formula & symmetry & functional & result \\
\hline
orthorhombic Bi$_2$Al$_2$Cr$_2$O$_9$ & #55 & r2SCAN & largest atomic moment 2.35 μB; magnetisation 0.00 T; lead of parallel spins over the best other order -39 meV per magnetic atom \\
VReB & Cmcm & PBE & magnetic moment 0.00 μB/atom \\
LiFe2SbO6 & Pnn2 & r2SCAN+U & density 5.26 g/cm³; energy above competing phases 34 meV/atom \\
Cs2PbF6 & P-3m1 & G0W0 with the Bethe-Salpeter equation (from r2SCAN) & computed optical gap by G0W0 and the Bethe-Salpeter equation 5.17 eV; energy of the lowest direct exciton by G0W0 and the Bethe-Salpeter equation 5.17 eV; computed binding energy of the exciton that the optical gap counts 2.34 eV \\
triclinic Co$_9$O$_{10}$ & #2 & r2SCAN+U & formation energy -1.14 eV/atom \\
orthorhombic Ti$_2$NbN$_2$ & #71 & r2SCAN & magnetic moment 0.00 μB/atom \\
Cs2MoICl5 & C2 & r2SCAN+U+rVV10 & density 3.80 g/cm³; energy above competing phases 61 meV/atom \\
orthorhombic LuMnO$_3$ & - & HSE06 & narrowing of the HSE06 gap on aligning the spins 0.78 eV; HSE06 gap with parallel spins 1.89 eV \\